compound, system, functional, remark, enthalpy change from the free reactants at 298 K [kJ/mol]
product-side complex on the gas-phase ligand-exchange pathway from VOCl3 + AlH(CH3)2 to VH(O)Cl2 + Al(CH3)2Cl, singlet, PW6B95-D3(BJ)//ωB97X-D3(BJ), not checked against measurements, -132.7
the product complex of the gas-phase ligand exchange RuF5 + SiH(CH3)3 → RuHF4 + SiF(CH3)3, quartet, PW6B95-D3(BJ)//ωB97X-D3(BJ), not checked against measurements, -271.0
reactant complex of the gas-phase oxidative addition NbHCp2 + SiH2Cl2 → NbH(SiH2Cl)Cp2Cl, triplet, PW6B95-D3(BJ)//ωB97X-D3(BJ), not checked against measurements, -22.1
the reactant complex of the gas-phase protolysis Ta(NH2)3Cl2 + NH3 → Ta(NH2)4Cl + HCl, singlet, ωB97M-V//ωB97X-D3(BJ), not checked against measurements, -80.1